## M-phase (P21/c) HfO₂ (010) film with 6 layers of metal ions and vacuum on both sides, 2 O replaced by 2 F apiece on each surface per 26 Å² cell
HSE06 on r²SCAN+rVV10 geometries results
remark: not checked against measurements; the k-mesh can miss a band edge
ionisation energy (mean of both faces): 10.02 eV
electron affinity (mean of both faces): 4.17 eV
calculated band gap (counting any surface states): 5.85 eV